1. copper(II) tungstate [P$\bar{1}$]: r2SCAN and HSE06 maximum polar LO phonon wavenumber 1034 1/cm
2. KBePO4 [Pna21], holes: r2SCAN with spin–orbit coupling maximum power factor divided by relaxation time at room temperature 8.0 ×10¹⁰ W/(m K² s), maximum power factor divided by relaxation time at 600 K 13 ×10¹⁰ W/(m K² s), maximum power factor divided by relaxation time at 900 K 15 ×10¹⁰ W/(m K² s)
3. Y$_6$RhO$_{12}$ [R$\bar{3}$], at 300 K: r2SCAN meta-GGA cubic force at classical thermal amplitudes (% of harmonic) 15, percentage contribution of four-phonon processes to the scattering of heat-carrying phonons 8, off-diagonal contribution to lattice thermal conductivity in percent 12
4. BiScO$_4$ [P2/c]: r2SCAN meta-GGA specific heat capacity at constant volume c$_V$ (T = 298 K) 0.365 J g⁻¹ K⁻¹